According to RPBE//rev-vdW-DF2, the reaction CH3C(CH)CH2* → CH3C(CH)CH* + H* on W(110) has an activation barrier from the adsorbed reactant of 0.36 eV.
At the r2SCAN+rVV10//rev-vdW-DF2 level, CF₃C(O)₂CHC(O)CF(O)O(ads) → CF₃C(O)₂CHC(O)CFO(ads) + O(ads) on the Cu(111) surface (remark: the same calculation in rev-vdW-DF2 missed its lab check) shows an activation barrier from the adsorbed reactant of 0.24 eV.